Simulation summary

TaNi6Zn (P-6m2), Al substituting for Zn, 1 in 6 by DFT (r2SCAN) → cell length a 5.097 Å, lattice parameter c 4.093 Å, average nearest-neighbor distance at the 12-coordinate dopant site 2.536 Å, volume change per atom -0.034 %
tetragonal CeRuSi3 (I4mm), Ru-site Pd (Pd_Ru), 1 in every 5 substituted by DFT (r2SCAN) → cell length a 4.190 Å, lattice parameter c 9.901 Å, average nearest-neighbor distance at the 5-coordinate dopant site 2.403 Å, volume change per atom 0.317 %
monoclinic Ge2Si3C3 (Pm), Ge-site B (B_Ge) (site 2 of 2), 1 in every 8 substituted by DFT (r2SCAN) → cell length a 4.746 Å, lattice parameter b 3.183 Å, lattice parameter c 6.703 Å, average nearest-neighbor distance at the doped site 1.759 Å, volume change per atom -2.794 %
Sr2CuGa (R3m), Zr substituting for Sr (site 1 of 2), 1 in 14 by DFT (r2SCAN) → cell length a 4.344 Å, lattice parameter c 24.12 Å, average nearest-neighbor distance at the 6-coordinate dopant site 2.775 Å, volume change per atom -2.215 %
rhombohedral ThOI2 (R3m), Th-site La (La_Th), 1 in every 7 substituted by r²SCAN+D3(BJ) → cell length a 4.028 Å, lattice parameter c 24.95 Å, average nearest-neighbor distance at the 3-coordinate dopant site 2.460 Å, volume change per atom 0.839 %
tetragonal CuHg2AlSe4 (I-4) by DFT (r2SCAN) → cell length a 5.918 Å, lattice parameter c 11.53 Å
monoclinic Mg2Cd4Se3Te3 (Cm), Mg-site Sb (Sb_Mg) (next to 3 Se and 1 Te), 1 in every 6 substituted by DFT (r2SCAN) → cell length a 16.59 Å, lattice parameter b 4.497 Å, lattice parameter c 10.64 Å, average nearest-neighbor distance at the 4-coordinate dopant site 2.982 Å, volume change per atom 1.901 %
trigonal Fr2ThI6 (P-3m1) by hybrid DFT (HSE06) → cell length a 8.661 Å, lattice parameter c 7.182 Å, crystal density 5.123 g/cc, average nearest-neighbor distance ⟨dNN⟩ 3.320 Å, shortest nearest-neighbor distance 3.063 Å